Calculated properties

| formula | symmetry | theory | shear modulus G [GPa] | Young's modulus of elasticity [GPa] | Poisson's ratio | mass density [g/cm3] | bulk modulus under hydrostatic loading [GPa] | elastic anisotropy (universal index) |
|---|---|---|---|---|---|---|---|---|
| Sc2Fe3Ru | R-3m | r²SCAN | 68.5 | 175 | 0.28 | 6.55 | 133 | 0.21 |